DFT results

With r²SCAN, we obtain for rhombohedral Al₇Ge₂ (No. 166) a theoretical density of 3.72 g cm⁻³, an energy of cohesion of 3.54 eV/atom and a Fermi-level density of states of 0.38 per eV per atom.